compound; symmetry; system; lab value; theory; remark; surface energy [J m⁻²]
rhombohedral Ni3S2(0001) surface; -; 7.0 Å thin film; -; PET-MAD-S 1.6 (machine-learned potential); -; 1.33
CsCl-type HfCo(110) surface; -; 13.4 Å thin film; -; PET-OMat-S (machine-learned potential); -; 1.52
ε-Fe3Ge(0001) surface; -; 4.2 Å thin film; -; PBE; doubtful: it includes the strain energy of another functional's geometry; 1.93
TaRuN; P4/nmm; (100) surface, 7.6 Å film; -; PET-OMat-S (machine-learned potential); -; 2.48
rhombohedral ZrTiGe2(11-20) surface; R-3m; 7.6 Å thin film; -; revPBE; doubtful: it includes the strain energy of another functional's geometry; 1.62
rhombohedral InGa2AlAs4(11-20) surface; R3m; 4.1 Å thin film; -; PBE; -; 0.42
bcc In(110) surface; -; 10.7 Å thin film; In (I4/mmm): mean surface energy 0.674 J/m² (high temperature, near melting point); MACE-MPA-0 (machine-learned potential); -; 0.32
Al; Fm-3m; (311) surface, 3.6 Å film; Al (Fm-3m): mean surface energy 0.98 J/m² (crystal-vapor); EAM (force field); -; 1.10
Au; Fm-3m; (111) surface, 11.8 Å film; Au (Fm-3m): mean surface energy 1.41 J/m² (at melting point, in vacuum, zero creep); MACE-MPA-0 (machine-learned potential); -; 0.69
PdPtF6; R-3; (11-20) surface, 10.5 Å film; -; PET-MAD-S 1.6 (machine-learned potential); -; 0.63
TiPdSi2; P21/m; (010) surface, 7.0 Å film; -; PBE; doubtful: it includes the strain energy of another functional's geometry; 1.32
RuCo2; P-3m1; (0001) surface, 6.1 Å film; -; PBEsol; not the ground state; 2.70
InAl2BP4; P3m1; (11-20) surface, 9.4 Å film; -; r2SCAN; -; 0.41
tetragonal LaC2(110) surface; I4/mmm; 5.5 Å thin film; -; PBEsol; -; 0.66
Bi2Se3; Pnma; (010) surface, 4.1 Å film; -; LDA; doubtful: it includes the strain energy of another functional's geometry; 0.48
tetragonal Pb2SSe(110) surface; P4mm; 15.3 Å thin film; -; LDA; doubtful: it includes the strain energy of another functional's geometry; 0.41
hexagonal Co3Ge2(11-20) surface; P-6m2; 5.8 Å thin film; -; PBEsol; -; 1.73
rhombohedral WMo3(0001) surface; R-3m; 5.4 Å thin film; -; PBE; doubtful: it includes the strain energy of another functional's geometry; 3.26
tetragonal NiIn2(101) surface; I4/mcm; 6.3 Å thin film; -; PBE; -; 0.69
LaSbO4; Pbcn; (100) surface, 8.1 Å film; -; PBE; doubtful: it includes the strain energy of another functional's geometry; 1.12
orthorhombic SrZrAl2Ge2(010) surface; Imm2; 6.4 Å thin film; -; PBE; -; 0.83
rutile GeO2; P42/mnm; (001) surface, 7.3 Å film; -; SevenNet-l3i5 (machine-learned potential); -; 1.93
cubic VFeSb(110) surface; -; 4.0 Å thin film; -; PBEsol; doubtful; 1.99
monoclinic Y2ScInN4(010) surface; C2/m; 5.0 Å thin film; -; SevenNet-l3i5 (machine-learned potential); -; 2.07
rhombohedral InAl4P3As2(11-20) surface; R3m; 4.0 Å thin film; -; r2SCAN+rVV10; doubtful: it includes the strain energy of another functional's geometry; 0.80
orthorhombic PdSeS(100) surface; Pca2_1; 11.7 Å thin film; -; r2SCAN; doubtful: it includes the strain energy of another functional's geometry; 0.57
GaB2As3; Imm2; (100) surface, 7.2 Å film; -; PET-MAD-S 1.6+D3(BJ) (machine-learned potential); -; 1.16
tetragonal Hf2TiC3(110) surface; I4/mmm; 9.1 Å thin film; -; r2SCAN; -; 1.78
rocksalt SnC(001) surface; -; 4.7 Å thin film; -; PET-OMat-S (machine-learned potential); -; 0.64
hexagonal La2O3(0001) surface; P-3m1; 18.5 Å thin film; -; PBE; -; 0.64
tetragonal Li2ClF(110) surface; P4/mmm; 11.8 Å thin film; -; r2SCAN+D3(BJ); -; 0.05
L10 NiPt; P4/mmm; (110) surface, 11.4 Å film; -; EAM (force field); -; 2.48